Calculated properties

At the HSE06 level, the F_O substitutional defect in the TiN(001)/m-HfO2(010)/TiN(001) heterostructure with 7.5 O/nm² in excess (distance to the outermost electrode plane 7.4 Å, interface 1, in HfO2 (monoclinic), coordination 3 Hf, sheet density 9.4×10¹³ cm⁻²) (remark: one site in one model; not checked against measurements) shows a formation energy with E_F at the electrode Fermi level, relative to F2 and O2 molecules of -0.24 eV.